Task: estimate the PBEsol result for CaTiO$_{3}$ in the perovskite structure with 1 La and 1 N substituting for Ca and O, respectively, per 8 f.u. (zero-stress geometry in P1, lowest-energy atomic arrangement found, axes chosen so that a$_{pc}$ ≤ b$_{pc}$ ≤ c$_{pc}$) (remark: not checked against measurements; the perovskite cell's tilts and polarity may come from its cation order).
Answer: average bond angle at anions shared by neighboring octahedra 154.6 ° and maximum lattice angle deviation from 90° 0.8 °

Q: What does r2SCAN+rVV10//rev-vdW-DF2 give for the reaction Mo(CH2CHCH2)Cp(CO)2* → Mo(CH2CHCH2)Cp(CO)* + CO* on Mo(110) precovered with 11.4 O per nm² (1.75 nm² cell) (remark: the same calculation in rev-vdW-DF2 missed its lab check on clean surfaces' barriers; the layer has a lower arrangement that the search missed; the layer rearranges into a higher form than its reference, and a lower one may exist; only an estimate, as no saddle converged)?
A: The E$_{TS}$ − E(gas-phase reactant) is -0.99 eV and the transition-state destabilisation relative to the clean surface, both energies referenced to the gas (positive = less stable) is 4.33 eV.

Q: What does rev-vdW-DF2 on r2SCAN+rVV10 geometries give for the reaction Zr-O + NH3 → Zr-NH2 + H-O of one molecule with one Zr-O bond in non-crystalline Zr$_{2}$Al$_{2}$O$_{7}$ (for one 2.17 Å bond chosen as representative, with 7 O around the Zr under attack and 1 Al plus 2 Zr around the leaving O, at 97° and 107° to the bond) (remark: the same calculation in r2SCAN+rVV10 missed its lab check on reaction energies; a learned potential made the glass; other bonds change too; the search is unsure in glasses with a metal; the attacked bond doesn't fully break)?
A: The reaction energy relative to the gas-phase molecule and the pristine glass (negative = exothermic) is 2.71 eV.

Q: What does LAK on r2SCAN geometries give for a Zn atom (bonded to 4 O and 1 H; to 4 O without the defect; 1.79 Å from the defect) at interstitial H (charge -1; as H on metal; nearest metals Zn at 1.7 Å, Zn at 1.8 Å, Zn at 2.3 Å, Zn at 2.4 Å and Zn at 2.7 Å) in amorphous Ga-Zn oxide (Ga:Zn = 1:1) (remark: such values missed their lab check; a learned potential made the glass; usually not the lowest form at this charge; includes a lasting rearrangement of the glass)?
A: The QCC C_Q for Zn-67 is 15.7 MHz.

Q: What does r2SCAN give for the Ti$_{\mathrm{Hf}}$ defect in HfB$_{2}$ [P6/mmm] (chemical potentials bounded by the elemental phases or spontaneous vacancy formation, competing compounds not considered) (remark: not checked against measurements; may not be converged with the cell's size)?
A: The heat of solution of bulk titanium at the Hf-rich limit is 0.11 eV and the heat of solution of bulk titanium at the B-rich limit is -3.10 eV.

Task: estimate the r2SCAN-D4//ωB97X-D3(BJ) result for gas-phase ligand exchange between Nb(CH$_{3}$)$_{3}$Cl$_{2}$ and Zn(C$_{2}$H$_{5}$)$_{2}$ to form Nb(C$_{2}$H$_{5}$)(CH$_{3}$)$_{2}$Cl$_{2}$ and Zn(C$_{2}$H$_{5}$)(CH$_{3}$) (remark: not checked against measurements; a lower saddle may exist).
Answer: H(TS) − H(separated reactants) at 298 K on the singlet (S = 0) surface 19.4 kJ/mol

Task: estimate the HSE06-D3(BJ)//r2SCAN+rVV10 with a ωB97M-V cluster correction result for the reaction O-InMe2* + MeOH → O-InMe(OMe)* + CH4 (co-reactant's ligand exchange; following O-H* + InMe3 → O-InMe2* + CH4; the grafted In is bonded to one O and one OH of the surface) on α-cristobalite SiO$_{2}$(101) at a hydroxyl coverage of 4.9 nm⁻² (one OH per silanol Si) (periodic cell with a 1.63 nm² cross section) (remark: r2SCAN+rVV10 missed its lab check on barriers).
Answer: reaction barrier with respect to the adsorbed initial state 1.27 eV, ΔE‡ relative to separated reactants 0.42 eV and E$_{a}$,rev (from adsorbed products) 1.44 eV

Task: estimate the ωB97X-D3(BJ) result for the gas-phase insertion reaction of GeH$_{2}$ with Ta(CH$_{3}$)$_{3}$Cl$_{2}$ giving Ta(GeH$_{2}$Cl)(CH$_{3}$)$_{3}$Cl (remark: the bond is only partly broken in the product).
Answer: Ta–Cl distance in the product (broken bond) 2.68 Å, Mayer bond order (MBO) of the cleaved Ta–Cl bond in the product 0.42, length of the new tantalum–germanium bond in the reaction product 2.81 Å, Ta-Ge Mayer BO (bond formed, product) 0.46, length of the new germanium–chlorine bond in the reaction product 2.29 Å and Ge-Cl Mayer BO (bond formed, product) 0.75